First-principles data

ScCo2Si2 (I4/mmm), r2SCAN structure by PBEsol → a-axis ρ₀λ figure of merit in the constant-mean-free-path approximation 16.8 ×10⁻¹⁶ Ω m², ρ₀λ product along c (constant mean free path approximation) 10.3 ×10⁻¹⁶ Ω m², ρλ product (constant mean free path, from the direction-averaged conductivity) 13.9 ×10⁻¹⁶ Ω m²
CuPt7 (Fm-3m, cubic) by PBEsol (remark: not checked against measurements) → ρ₀λ product (constant mean free path approximation) 4.86 ×10⁻¹⁶ Ω m²
YAu2Si2 (I4/mmm) by PBEsol (remark: not checked against measurements) → a-axis ρ₀λ figure of merit in the constant-mean-free-path approximation 17.6 ×10⁻¹⁶ Ω m², ρ₀λ product along c (constant mean free path approximation) 14.8 ×10⁻¹⁶ Ω m², (ρ₀λ)_avg, average over transport directions, constant mean free path 16.5 ×10⁻¹⁶ Ω m²
CaCu5-type Cu5Sr by PBEsol (remark: not checked against measurements) → a-axis ρ₀λ figure of merit in the constant-mean-free-path approximation 12.7 ×10⁻¹⁶ Ω m², ρ₀λ product along c (constant mean free path approximation) 7.24 ×10⁻¹⁶ Ω m², (ρ₀λ)_avg, average over transport directions, constant mean free path 10.2 ×10⁻¹⁶ Ω m²
BaMg2Pb2 (P4/nmm), r2SCAN structure by PBEsol → a-axis ρ₀λ figure of merit in the constant-mean-free-path approximation 21.2 ×10⁻¹⁶ Ω m², ρ₀λ product along c (constant mean free path approximation) 273 ×10⁻¹⁶ Ω m², ρλ product (constant mean free path, from the direction-averaged conductivity) 30.6 ×10⁻¹⁶ Ω m²
antiperovskite InSc3C (Pm-3m, cubic), crystal structure from r2SCAN by r2SCAN (remark: its Fermi surface is small, so slight doping could change this greatly) → ρ₀λ product (constant mean free path approximation) 229 ×10⁻¹⁶ Ω m²
δ-Ga3Ni5, axes labelled so that a is shorter than b by LAK (remark: not checked against measurements) → a-axis ρ₀λ figure of merit in the constant-mean-free-path approximation 11.0 ×10⁻¹⁶ Ω m², ρ₀λ product along b (constant mean free path approximation) 17.5 ×10⁻¹⁶ Ω m², ρ₀λ product along c (constant mean free path approximation) 12.6 ×10⁻¹⁶ Ω m², (ρ₀λ)_avg, average over transport directions, constant mean free path 13.2 ×10⁻¹⁶ Ω m²
NiSrGe (Pnma, orthorhombic), r²SCAN geometry, b < a < c setting by HSE06 → a-axis ρ₀λ figure of merit in the constant-mean-free-path approximation 58.4 ×10⁻¹⁶ Ω m², ρ₀λ product along b (constant mean free path approximation) 26.7 ×10⁻¹⁶ Ω m², ρ₀λ product along c (constant mean free path approximation) 27.5 ×10⁻¹⁶ Ω m², ρλ product (constant mean free path, from the direction-averaged conductivity) 33.0 ×10⁻¹⁶ Ω m²